DFT results

| Crystal | Symmetry | System | Theory | Change in the relaxation volume on pairing [Å³] | Largest displacement of a host atom [Å] | Bader charge of W [e] | Shortest W-Cu distance [Å] | Displacement of W off the lattice site [Å] | Bader charge of P [e] |
|---|---|---|---|---|---|---|---|---|---|
| copper | Fm-3m, no. 225 | W-P complex formed by replacing two Cu atoms with one W and one P, 108-site cell, d_pair = 2.44 Å, site-to-site distance 2.53 Å, 4 host neighbors in common | DFT-r2SCAN | 0.1 | 0.12 | 0.61 | 2.58 | 0.12 | -0.59 |